DFT results

HSE06 gives Co incorporated on the La sublattice in hexagonal lanthana (P$\bar{3}$m1, no. 164) (charge -2, spin 1, about C1 symmetry, nucleus: La with 7 O at 2.38 to 2.76 Å, 4.78 Å from the atom with the most spin) (remark: hardly checked against measurements for such a metal; the isotropic part lacks core polarization) a ¹³⁹La A-tensor principal component (smallest in magnitude) of 3.86 MHz, a lanthanum-139 principal hyperfine constant A$_{2}$ (second largest in magnitude) of 3.93 MHz and a largest-magnitude principal value of the ¹³⁹La hyperfine tensor of 5.96 MHz. HSE06 predicts that Hf on Al's site next to La on Al's site in alpha-Al2O3 (R-3c) (charge 0, spin 1/2, about C3 symmetry, nucleus: La with 9 O at 2.16 to 2.98 Å, part of the defect, 3.0 Å from the atom with the most spin) (remark: hardly checked against measurements for such a metal; the isotropic part lacks core polarization) has a ¹³⁹La A-tensor principal component (smallest in magnitude) of 15.8 MHz, a lanthanum-139 principal hyperfine constant A$_{2}$ (second largest in magnitude) of 15.8 MHz and a largest-magnitude principal value of the ¹³⁹La hyperfine tensor of 31.8 MHz.